Calculated properties

Formula; System; Method; Remark; Shortest distance from the molecule's Mo to the surface's Mo [Å]; Shortest distance from the molecule's O to the surface's Mo [Å]; Shortest distance from the molecule's Cl to the surface's Mo [Å]; Elongation of the molecule's most stretched Mo-Cl bond on adsorption [%]; Net Bader charge of the adsorbed molecule [e]
bare Mo(110) slab; MoO2Cl2 adsorbed, 1.12 nm² cell; r²SCAN+rVV10; "a structure isn't fully relaxed; the adsorbed molecule has a nearly broken bond"; 2.39; 1.91; 2.51; 27; -2.42